C14 ScOs2: theory against experiment

### Band gap
| source | value | notes |
|---|---|---|
| DFT-LDA | 0.00 eV | calculated |
| DFT (PBE) | 0.00 eV | calculated |
| WC | 0.00 eV | calculated |
| r2SCAN meta-GGA | 0.00 eV | calculated |
| DFT (PBEsol) | 0.00 eV | calculated |
| expt. | 0 eV | C14, a metal, no gap |